Calculated properties

## corundum (Al2O3), W_Al center, spin state with total moment 3 μB for defect charge 0 and 2 μB for defect charge -1
HISS results
remark: a lower state was found; this method missed its lab check
(−1/0) defect level above the top of the valence band: 7.91 eV
(−1/0) defect level below the bottom of the conduction band: 1.53 eV

## bromellite (BeO), N_O center, q = -1
r2SCAN + T-matrix results
remark: not checked against measurements; the defect's scattering is probably a little low; a charged defect's resonance can depend on the cell's size; the change in the bonds probably reaches beyond the atoms calculated
ν_res, lowest resonant scattering frequency of phonons, sharp or broad, from phase shifts: 17 THz